First-principles data

* monoclinic HfO₂(100) surface (P2₁/c), 5.0 Å thick: r2SCAN meta-GGA surface energy γ 1.8 J m⁻²